Ba2AlNbO6 [Fm-3m] by SevenNet-0+D3(BJ) (machine-learned potential) => GH 86.62 GPa, isotropic Young's modulus in the Voigt–Reuss–Hill (VRH) scheme 219.6 GPa, Poisson's ratio (Hill) 0.268, longitudinal sound speed in the polycrystalline material 6.578 km/s, transverse elastic wave velocity in the polycrystal 3.705 km/s, θD^el 523.1 K
Ni₄Si₃Ge [Pm] by MACE-MPA-0 (machine-learned potential) => GH 70.31 GPa, isotropic Young's modulus in the Voigt–Reuss–Hill (VRH) scheme 183.5 GPa, Poisson's ratio (Hill) 0.305, longitudinal sound speed in the polycrystalline material 6.199 km/s, transverse elastic wave velocity in the polycrystal 3.284 km/s, θD^el 471.2 K
HfZr₂CrN₄ [C2/m] by PET-OMat-S (machine-learned potential) => GH 119.4 GPa, isotropic Young's modulus in the Voigt–Reuss–Hill (VRH) scheme 307.6 GPa, Poisson's ratio (Hill) 0.288, longitudinal sound speed in the polycrystalline material 6.812 km/s, transverse elastic wave velocity in the polycrystal 3.717 km/s, θD^el 550.6 K
Mg₂Cd₃Hg₃O₈ [Pm] by SevenNet-l3i5 (machine-learned potential) => GH 17.71 GPa, isotropic Young's modulus in the Voigt–Reuss–Hill (VRH) scheme 49.81 GPa, Poisson's ratio (Hill) 0.406, longitudinal sound speed in the polycrystalline material 3.980 km/s, transverse elastic wave velocity in the polycrystal 1.580 km/s, θD^el 210.1 K